DFT results

GFN1-xTB (tight binding) gives ordered In0.2Ga0.8As (#160) a softest optical mode frequency at q = 0 (negative if unstable) of 22.97 cm-1.
SevenNet-l3i5 (machine-learned potential) gives VNbC2 (#187) a softest optical mode frequency at q = 0 (negative if unstable) of 171.7 cm-1.
vdW-DF-cx predicts that HfHg2 (#227) has a softest optical mode frequency at q = 0 (negative if unstable) of -59.52 cm-1.
MACE-MPA-0 (machine-learned potential) gives Ba4AlGa3Si4H4 (P3m1) (on the lattice of Sr4AlGa3Si4H4) a softest optical mode frequency at q = 0 (negative if unstable) of 87.31 cm-1.
PET-MAD-S 1.6 (machine-learned potential) predicts that ordered W0.5Mo0.5O3 (#99) (-1.5% (001) biaxial strain, out-of-plane dimension fixed) has a softest optical mode frequency at q = 0 (negative if unstable) of -133.4 cm-1.
LDA predicts that ordered Hf0.5Ti0.5C (#65) has a softest optical mode frequency at q = 0 (negative if unstable) of -154.8 cm-1.
RPBE gives ZB indium phosphide (biaxial ε∥ = -1.5%, (001) plane) a softest optical mode frequency at q = 0 (negative if unstable) of 278.7 cm-1.
r²SCAN+rVV10 predicts that a 2D form of CuBr2 (copper(II) bromide) (remark: doubtful: it relaxed to a cell whose proportions differ from the given one's by over 8%) has a softest optical mode frequency at q = 0 (negative if unstable) of 58.32 cm-1.
PET-OMat-S (machine-learned potential) gives Ga2Al2N3Sb (#6) a softest optical mode frequency at q = 0 (negative if unstable) of 81.41 cm-1.
PET-OMat-S (machine-learned potential) gives In2GaNAs2 (#44) a softest optical mode frequency at q = 0 (negative if unstable) of 46.73 cm-1.
r2SCAN predicts that hexagonal diamond Si (P63/mmc) (+1.2% biaxial strain in the (0001) plane) has a softest optical mode frequency at q = 0 (negative if unstable) of 109.6 cm-1.
PET-OMAD-S (machine-learned potential) predicts that a 2D form of GeTe (germanium telluride) has a softest optical mode frequency at q = 0 (negative if unstable) of 32.16 cm-1.